Crystal	Case	Method	Remark	Result
gaseous CuH(dmap)	name: (1-dimethylamino-2-propoxo)hydridocopper	PBE0-D3(BJ)//ωB97X-D3(BJ)	not checked against measurements	VIE 8.21 eV; IP_ad (cation rearranges during geometry optimization) 5.31 eV; EA (adiabatic) 1.60 eV
gaseous VCl3I	name: trichloroiodovanadium	PBE0-D3(BJ)//ωB97X-D3(BJ)	not checked against measurements; the double hybrid and the other functionals disagree	VIE 9.06 eV
gaseous GaH2(NMe3)	name: dihydrido(trimethylamine)gallium	B2GP-PLYP-D3(BJ)//ωB97X-D3(BJ)	not checked against measurements	VIE 6.27 eV; adiabatic ionization energy 5.23 eV; EA (adiabatic) 0.40 eV; VDE (anion) 0.94 eV
gaseous OsF6	name: osmium hexafluoride	B2GP-PLYP-D3(BJ)//ωB97X-D3(BJ)	not checked against measurements	VIE 11.98 eV; adiabatic ionization energy 12.01 eV; vertical EA 5.11 eV; EA (adiabatic) 5.40 eV; VDE (anion) 5.73 eV
gaseous ZnFI	name: fluoroiodozinc	CCSD(T)//ωB97X-D3(BJ)	-	VIE 10.22 eV
gaseous MgF(OH)	name: fluoro(hydroxo)magnesium	CCSD(T)//ωB97X-D3(BJ)	not checked against measurements	VIE 11.36 eV; adiabatic ionization energy 10.88 eV; vertical EA 0.14 eV; EA (adiabatic) 0.47 eV; VDE (anion) 1.08 eV
gaseous Si2H4	name: disilene	ωB97M-V//ωB97X-D3(BJ)	-	VIE 7.96 eV; adiabatic ionization energy 7.83 eV; EA (adiabatic) 1.19 eV
gaseous C2H2	name: acetylene	r2SCAN-D4//ωB97X-D3(BJ)	this method's mean absolute error is over its lab check's limit	VIE 11.26 eV
gaseous B(AsH3)	name: (arsine)boron	r2SCAN-D4//ωB97X-D3(BJ)	not checked against measurements	VIE 7.15 eV; adiabatic ionization energy 7.06 eV; vertical EA 0.62 eV; adiabatic electron affinity EA_ad (anion fragments into a weakly bound complex) 1.08 eV; VDE of the anion (dissociated into weakly bound fragments) 1.32 eV
gaseous TeH(OEt)	name: ethoxohydridotellurium	ωB97M-V//ωB97X-D3(BJ)	not checked against measurements	VIE 8.55 eV; adiabatic ionization energy 8.21 eV; EA (adiabatic) 0.74 eV; VDE (anion) 1.75 eV
gaseous Mo(OH)2	name: dihydroxomolybdenum	B2GP-PLYP-D3(BJ)//ωB97X-D3(BJ)	not checked against measurements	VIE 7.87 eV; adiabatic ionization energy 6.96 eV
gaseous MnI3	name: manganese triiodide	CCSD(T)//ωB97X-D3(BJ)	not checked against measurements; lacks the spin-orbit correction	VIE 9.20 eV
gaseous MnCp	name: (cyclopentadienyl)manganese	B2GP-PLYP-D3(BJ)//ωB97X-D3(BJ)	-	VIE 6.90 eV
gaseous SiCl2(NiPr2)	name: dichloro(diisopropylamido)silicon	r2SCAN-D4//ωB97X-D3(BJ)	not checked against measurements	VIE 7.43 eV; adiabatic ionization energy 6.46 eV; vertical EA 0.92 eV; EA (adiabatic) 2.10 eV; VDE (anion) 2.91 eV
gaseous Ru(chd)	name: (1,3-cyclohexadiene)ruthenium	CCSD(T)//ωB97X-D3(BJ)	not checked against measurements	VIE 6.37 eV; adiabatic ionization energy 6.26 eV; vertical EA 0.44 eV; EA (adiabatic) 0.50 eV; VDE (anion) 0.46 eV
gaseous Ti(NEt2)2	name: bis(diethylamido)titanium	r2SCAN-D4//ωB97X-D3(BJ)	not checked against measurements	VIE 5.67 eV; IP_ad (cation rearranges during geometry optimization) 5.17 eV; vertical EA 0.11 eV; EA (adiabatic) 0.16 eV; VDE (anion) 0.21 eV
gaseous BHBr	name: bromohydridoboron	PBE0-D3(BJ)//ωB97X-D3(BJ)	not checked against measurements	VIE 8.68 eV; vertical EA 0.35 eV; EA (adiabatic) 0.73 eV; VDE (anion) 1.41 eV
gaseous HfI2	name: hafnium diiodide	CCSD(T)//ωB97X-D3(BJ)	not checked against measurements	VIE 7.64 eV; adiabatic ionization energy 7.28 eV; EA (adiabatic) 1.53 eV
gaseous Mo(Me-amd)	name: (N,N'-dimethylacetamidinato)molybdenum	PBE0-D3(BJ)//ωB97X-D3(BJ)	not checked against measurements	VIE 5.70 eV; adiabatic ionization energy 5.18 eV; vertical EA 0.11 eV
gaseous Si(OH)2(OMe)2	name: dihydroxydimethoxysilane	r2SCAN-D4//ωB97X-D3(BJ)	not checked against measurements	VIE 9.84 eV; adiabatic ionization energy 9.26 eV
gaseous ZnCl(NEtMe)	name: chloro(ethylmethylamido)zinc	CCSD(T)//ωB97X-D3(BJ)	not checked against measurements	VIE 8.08 eV; adiabatic ionization energy 7.89 eV; EA (adiabatic) 0.45 eV; VDE (anion) 1.84 eV
gaseous BaH2	name: barium dihydride	PBE0-D3(BJ)//ωB97X-D3(BJ)	not checked against measurements	VIE 7.21 eV; IP_ad (cation rearranges during geometry optimization) 5.28 eV; vertical EA 0.59 eV; EA (adiabatic) 0.64 eV; VDE (anion) 0.68 eV
gaseous Sb(vinyl)2	name: divinylantimony	ωB97M-V//ωB97X-D3(BJ)	not checked against measurements	VIE 7.21 eV; adiabatic ionization energy 7.18 eV; vertical EA 1.16 eV; EA (adiabatic) 1.29 eV; VDE (anion) 1.28 eV
gaseous LaCl3(AsH3)	name: (arsine)trichlorolanthanum	PBE0-D3(BJ)//ωB97X-D3(BJ)	not checked against measurements	VIE 10.19 eV; adiabatic ionization energy 9.02 eV; vertical EA 0.66 eV; EA (adiabatic) 1.12 eV; VDE (anion) 1.46 eV